DFT-r2SCAN gives an Al dopant on a Hf site adjacent to an O vacancy in ferroelectric orthorhombic HfO2 (lowest-energy structure taken separately for each charge) (remark: the supercell may bias an open shell's anisotropy; not checked against measurements) a lowest eigenvalue of the elastic dipole tensor in charge state 0 (positive for lattice expansion) of -17.0 eV, a middle principal value of the elastic dipole tensor P_ij at q = 0 (positive = expands the crystal) of -11.3 eV and an elastic dipole tensor, max. principal value (q = 0, > 0 for expansion) of -1.3 eV.
DD-r2SCAN gives N on O's site next to interstitial Li in beta-Ga2O3 [C2/m] (in its lowest form at each charge) (remark: not checked against measurements) a lowest eigenvalue of the elastic dipole tensor in charge state 0 (positive for lattice expansion) of 4.0 eV, a middle principal value of the elastic dipole tensor P_ij at q = 0 (positive = expands the crystal) of 8.6 eV and an elastic dipole tensor, max. principal value (q = 0, > 0 for expansion) of 16.7 eV.
DFT-HSE06 predicts that the Au interstitial in 4H-SiC [P63mc] (lowest-energy structure taken separately for each charge) (remark: not checked against measurements) has a lowest principal value of the force dipole tensor at defect charge q = +2, Fermi level at the top of the valence band (positive when it dilates the crystal) of 20.2 eV, a middle eigenvalue of the elastic dipole tensor, charge state +2, E_F at the valence band maximum (positive for lattice expansion) of 26.3 eV and a largest principal value of the elastic dipole tensor in charge state +2 with the Fermi level at the VBM (positive for lattice expansion) of 27.9 eV.
DFT-r2SCAN gives a Mg dopant on a Zn site adjacent to interstitial O in InGaZnO4 [P2/m] (cation-ordered cell, minimum-energy defect configuration for every charge state) (remark: not checked against measurements) a lowest principal value of the force dipole tensor at defect charge q = -2, Fermi level at the top of the valence band (positive when it dilates the crystal) of -2.9 eV, a middle eigenvalue of the elastic dipole tensor, charge state -2, E_F at the valence band maximum (positive for lattice expansion) of 9.6 eV and a largest principal value of the elastic dipole tensor in charge state -2 with the Fermi level at the VBM (positive for lattice expansion) of 14.5 eV.
DFT-HSE06 gives the Ir interstitial in wurtzite GaN [P63mc] (lowest-energy structure taken separately for each charge) (remark: not checked against measurements) a lowest principal value of the force dipole tensor at defect charge q = +3, Fermi level at the top of the valence band (positive when it dilates the crystal) of 10.1 eV, a middle eigenvalue of the elastic dipole tensor, charge state +3, E_F at the valence band maximum (positive for lattice expansion) of 25.5 eV and a largest principal value of the elastic dipole tensor in charge state +3 with the Fermi level at the VBM (positive for lattice expansion) of 25.5 eV.
DFT-r2SCAN predicts that a Ni dopant on a Ge site in argutite (GeO2) (lowest-energy structure taken separately for each charge) (remark: not checked against measurements) has a lowest eigenvalue of the elastic dipole tensor in charge state 0 (positive for lattice expansion) of -3.5 eV, a middle principal value of the elastic dipole tensor P_ij at q = 0 (positive = expands the crystal) of -2.1 eV and an elastic dipole tensor, max. principal value (q = 0, > 0 for expansion) of -2.1 eV.
DD-r2SCAN predicts that an Au dopant on an Al site in α-Al2O3 (lowest-energy structure taken separately for each charge) (remark: the supercell may bias an open shell's anisotropy; not checked against measurements) has a lowest principal value of the force dipole tensor at defect charge q = -1, Fermi level at the top of the valence band (positive when it dilates the crystal) of 13.9 eV, a middle eigenvalue of the elastic dipole tensor, charge state -1, E_F at the valence band maximum (positive for lattice expansion) of 25.4 eV and a largest principal value of the elastic dipole tensor in charge state -1 with the Fermi level at the VBM (positive for lattice expansion) of 31.1 eV.
DD-r2SCAN predicts that a Ta dopant on a Zr site in monoclinic ZrO2 [P21/c] (lowest-energy structure taken separately for each charge) (remark: the supercell may bias an open shell's anisotropy; not checked against measurements) has a lowest eigenvalue of the elastic dipole tensor in charge state 0 (positive for lattice expansion) of -6.1 eV, a middle principal value of the elastic dipole tensor P_ij at q = 0 (positive = expands the crystal) of -3.0 eV and an elastic dipole tensor, max. principal value (q = 0, > 0 for expansion) of -0.6 eV.
DD-r2SCAN predicts that a Ru dopant on a Zn site in B4 ZnO (lowest-energy structure taken separately for each charge) (remark: not checked against measurements) has a lowest eigenvalue of the elastic dipole tensor in charge state 0 (positive for lattice expansion) of 5.6 eV, a middle principal value of the elastic dipole tensor P_ij at q = 0 (positive = expands the crystal) of 6.1 eV and an elastic dipole tensor, max. principal value (q = 0, > 0 for expansion) of 8.2 eV.
DD-r2SCAN predicts that the H interstitial in zinc-blende SiGe (ordered alloy, lowest-energy configuration for each charge state) (remark: not checked against measurements) has a lowest principal value of the force dipole tensor at defect charge q = +1, Fermi level at the top of the valence band (positive when it dilates the crystal) of 4.2 eV, a middle eigenvalue of the elastic dipole tensor, charge state +1, E_F at the valence band maximum (positive for lattice expansion) of 4.2 eV and a largest principal value of the elastic dipole tensor in charge state +1 with the Fermi level at the VBM (positive for lattice expansion) of 9.0 eV.
DD-r2SCAN gives a substitutional B atom adjacent to a substitutional N atom in cubic diamond (C) (lowest-energy structure taken separately for each charge) a lowest eigenvalue of the elastic dipole tensor in charge state 0 (positive for lattice expansion) of 2.8 eV, a middle principal value of the elastic dipole tensor P_ij at q = 0 (positive = expands the crystal) of 3.4 eV and an elastic dipole tensor, max. principal value (q = 0, > 0 for expansion) of 3.4 eV.
DFT-HSE06 gives a substitutional N atom adjacent to the O interstitial in Ge-I (lowest-energy structure taken separately for each charge) a lowest principal value of the force dipole tensor at defect charge q = +1, Fermi level at the top of the valence band (positive when it dilates the crystal) of -9.8 eV, a middle eigenvalue of the elastic dipole tensor, charge state +1, E_F at the valence band maximum (positive for lattice expansion) of -8.7 eV and a largest principal value of the elastic dipole tensor in charge state +1 with the Fermi level at the VBM (positive for lattice expansion) of 0.8 eV.
DFT-HSE06 gives the Au interstitial in β-Si3N4 [P63/m] (at the lowest point of the migration energy curve) (remark: not checked against measurements) a lowest principal value of the force dipole tensor at defect charge q = -1, Fermi level at the top of the valence band (positive when it dilates the crystal) of 7.0 eV, a middle eigenvalue of the elastic dipole tensor, charge state -1, E_F at the valence band maximum (positive for lattice expansion) of 8.8 eV and a largest principal value of the elastic dipole tensor in charge state -1 with the Fermi level at the VBM (positive for lattice expansion) of 8.8 eV.
DFT-HSE06 predicts that a Si dopant on a B site adjacent to the H interstitial in zinc-blende BN (lowest-energy structure taken separately for each charge) (remark: the pair may not be bound; not checked against measurements) has a lowest principal value of the force dipole tensor at defect charge q = +2, Fermi level at the top of the valence band (positive when it dilates the crystal) of 21.9 eV, a middle eigenvalue of the elastic dipole tensor, charge state +2, E_F at the valence band maximum (positive for lattice expansion) of 23.1 eV and a largest principal value of the elastic dipole tensor in charge state +2 with the Fermi level at the VBM (positive for lattice expansion) of 42.1 eV.
DD-r2SCAN gives a substitutional B atom adjacent to the C interstitial in diamond cubic Si [Fd-3m] (lowest-energy structure taken separately for each charge) a lowest principal value of the force dipole tensor at defect charge q = -1, Fermi level at the top of the valence band (positive when it dilates the crystal) of -10.0 eV, a middle eigenvalue of the elastic dipole tensor, charge state -1, E_F at the valence band maximum (positive for lattice expansion) of -5.4 eV and a largest principal value of the elastic dipole tensor in charge state -1 with the Fermi level at the VBM (positive for lattice expansion) of 8.3 eV.
DD-r2SCAN predicts that Cu on Ga's site next to O on As's site in zinc-blende GaAs [F-43m] (in its lowest form at each charge) has a lowest eigenvalue of the elastic dipole tensor in charge state 0 (positive for lattice expansion) of -16.3 eV, a middle principal value of the elastic dipole tensor P_ij at q = 0 (positive = expands the crystal) of -10.0 eV and an elastic dipole tensor, max. principal value (q = 0, > 0 for expansion) of -1.7 eV.
DD-r2SCAN predicts that a F dopant on an O site in bixbyite In2O3 (lowest-energy structure taken separately for each charge) (remark: not checked against measurements) has a lowest principal value of the force dipole tensor at defect charge q = +1, Fermi level at the top of the valence band (positive when it dilates the crystal) of 1.2 eV, a middle eigenvalue of the elastic dipole tensor, charge state +1, E_F at the valence band maximum (positive for lattice expansion) of 2.2 eV and a largest principal value of the elastic dipole tensor in charge state +1 with the Fermi level at the VBM (positive for lattice expansion) of 3.1 eV.
DFT-r2SCAN predicts that B on Al's site next to Li on Al's site in wurtzite AlN [P63mc] (in its lowest form at each charge) (remark: not checked against measurements) has a lowest principal value of the force dipole tensor at defect charge q = -2, Fermi level at the top of the valence band (positive when it dilates the crystal) of -21.7 eV, a middle eigenvalue of the elastic dipole tensor, charge state -2, E_F at the valence band maximum (positive for lattice expansion) of -1.7 eV and a largest principal value of the elastic dipole tensor in charge state -2 with the Fermi level at the VBM (positive for lattice expansion) of 2.2 eV.
DFT-r2SCAN gives a vacancy of Hf next to a vacancy of O in HfSiO4 [I41/amd] (in its lowest form at each charge) (remark: not checked against measurements) a lowest eigenvalue of the elastic dipole tensor in charge state 0 (positive for lattice expansion) of -4.9 eV, a middle principal value of the elastic dipole tensor P_ij at q = 0 (positive = expands the crystal) of 9.1 eV and an elastic dipole tensor, max. principal value (q = 0, > 0 for expansion) of 20.1 eV.
DFT-r2SCAN predicts that Ge on Y's site next to a vacancy of Y in cubic Y2O3 [Ia-3] (in the lowest form on its migration path) (remark: a rival form or path lies close; not checked against measurements) has a lowest principal value of the force dipole tensor at defect charge q = -2, Fermi level at the top of the valence band (positive when it dilates the crystal) of -7.6 eV, a middle eigenvalue of the elastic dipole tensor, charge state -2, E_F at the valence band maximum (positive for lattice expansion) of -3.7 eV and a largest principal value of the elastic dipole tensor in charge state -2 with the Fermi level at the VBM (positive for lattice expansion) of -0.1 eV.
DFT-HSE06 gives C on As's site next to a vacancy of As in zinc-blende AlAs [F-43m] (in its lowest form at each charge) (remark: not checked against measurements) a lowest eigenvalue of the elastic dipole tensor in charge state 0 (positive for lattice expansion) of -23.1 eV, a middle principal value of the elastic dipole tensor P_ij at q = 0 (positive = expands the crystal) of -22.3 eV and an elastic dipole tensor, max. principal value (q = 0, > 0 for expansion) of -12.7 eV.
DFT-HSE06 predicts that a B dopant on a Sc site adjacent to a Sc vacancy in cubic Sc2O3 [Ia-3] (at the lowest point of the migration energy curve) (remark: a rival form or path lies close; not checked against measurements) has a lowest principal value of the force dipole tensor at defect charge q = -3, Fermi level at the top of the valence band (positive when it dilates the crystal) of 4.4 eV, a middle eigenvalue of the elastic dipole tensor, charge state -3, E_F at the valence band maximum (positive for lattice expansion) of 9.1 eV and a largest principal value of the elastic dipole tensor in charge state -3 with the Fermi level at the VBM (positive for lattice expansion) of 14.9 eV.
DFT-HSE06 gives a N dopant on an O site adjacent to an O vacancy in hexagonal La2O3 [P-3m1] (at the lowest point of the migration energy curve) (remark: a rival form or path lies close; not checked against measurements) a lowest principal value of the force dipole tensor at defect charge q = -1, Fermi level at the top of the valence band (positive when it dilates the crystal) of 6.2 eV, a middle eigenvalue of the elastic dipole tensor, charge state -1, E_F at the valence band maximum (positive for lattice expansion) of 10.0 eV and a largest principal value of the elastic dipole tensor in charge state -1 with the Fermi level at the VBM (positive for lattice expansion) of 10.5 eV.